Formula, Space group, System, Method, Remark, Result
LiCl, P63/mmc, "neutral H interstitial, 48-atom cell", DFT-PBEsol, -, largest host-atom relaxation distance 0.226 Å
Ti₅C₃P₂, R3̄m, -, TASK, -, electronic DOS in a window of about ±0.4 eV centered on the Fermi energy 0.366 states/eV per atom
TaNb₂Mo₁₃, P4/mmm, -, DFT-PBEsol, -, average volume per atom 15.7 Å^3/atom
MnFe8, I4/mmm, -, DFT-PBEsol, -, formation enthalpy 0.03 eV per atom
(112̄0) BaLaNi₂As₂ surface, P3̄m1, 6.2 Å slab, DFT-HSE06, -, calculated electronic band gap 0.00 eV
LiCaSb, Pnma, "(001) surface, 16.4 Å film", DFT-HSE06, -, VBM depth below vacuum 2.84 eV
Zr2Ta3Si4, P21/c, -, vdW-DF3-opt1, doubtful: it includes the strain energy of another functional's geometry, formation enthalpy -0.81 eV per atom
CdI2-type HfSe₂, -, "I-on-Se substitution (ISe), substituted fraction x = 1/18", MS2, doubtful: it includes the strain energy of another functional's geometry, substitution energy 0.58 eV
Ti4SnN2O, P-6m2, "(11-20) surface, 7.6 Å film", DFT-PBEsol, -, electronic DOS in a window of about ±0.2 eV centered on the Fermi energy 0.634 states/eV per atom
LuCuAl, P31m, "neutral antisite Al on the Cu sublattice (AlCu) (6-fold site), supercell of 27 atoms", r²SCAN+SOC, -, electronic DOS in a window of about ±0.4 eV centered on the Fermi energy 0.390 states/eV per atom
Mg₂Ru₂Sn, P4/mbm, -, DFT-r2SCAN, -, formation enthalpy -0.09 eV per atom
CdHg₃Mg₂O₆, P1, -, DFT-r2SCAN, doubtful: the gap is so narrow that the bands may be inverted, directionally averaged hole effective mass (harmonic mean) 0.324 m_e